crystal & symmetry & case & method & remark & result \\
\hline
the reaction SiCH3* → CH3* + Si* on Co/Si-terminated CoSi(100) & - & - & r2SCAN+rVV10//rev-vdW-DF2 & the same calculation in rev-vdW-DF2 missed its lab check; the slab's lower magnetic state isn't used & energy barrier for the surface reaction from the adsorbed initial state 1.08 eV \\
scandium trialuminide (Al$_{3}$Sc) & Pm$\bar{3}$m & free-standing (111) slab, 0.47 nm thick,, 2-layer slab & r2SCAN & - & relaxed interlayer spacing d_1,2 (layers numbered from the top) 2.425 Å \\
clean Ru(0001) surface & - & reaction Ru(EtCp)2 → C14H17Ru* + H* (by C-H scission; Ru(EtCp)2 = bis(ethylcyclopentadienyl)ruthenium) at a full inhibitor layer of hexanethiol (bound by HexSH → C6H13S* + ½ H2; 5.7 per nm²), 10 Pa gas pressure, 1.57 nm² cell & transition-state theory on r2SCAN+rVV10 & not checked against measurements; a structure isn't fully relaxed; from a constrained structure, not a true saddle; the final products' energy is unknown; the inhibitors move aside, over an unknown barrier; with estimated vibrations & common logarithm of the net per-site reaction rate in s⁻¹ at 150 °C, competition from other reactions ignored -66.2; common logarithm of the net per-site reaction rate in s⁻¹ at 250 °C, competition from other reactions ignored -53.8; common logarithm of the net per-site reaction rate in s⁻¹ at 350 °C, competition from other reactions ignored -45.4 \\
non-crystalline InGaZnO$_{4}$ & - & Zn atom (bonded to 4 O; 3.83 Å from the defect) (the higher in coupling of 2 such) at an O vacancy holding two H (charge +2; as one H on metal and a hydroxyl; the missing O was bonded to 3 In and 1 Ga; nearest metals In at 2.1 Å, In at 2.2 Å, Ga at 2.3 Å, In at 2.4 Å and Ga at 3.4 Å) & HSE06 on r2SCAN geometries & such values missed their lab check; a learned potential made the glass & ⁶⁷Zn C_Q 43.4 MHz \\